First-principles data

Formula & Symmetry & Case & Functional & Median mean free path (MFP) of heat-conducting phonons [nm] & Median heat-carrier speed [km s⁻¹] & Median lifetime of the phonons responsible for heat conduction [ps] \\
\hline
copper zinc gallium selenide CuZnGaSe3 & Cm & 600 K & r2SCAN & 57 & 2.4 & 23 \\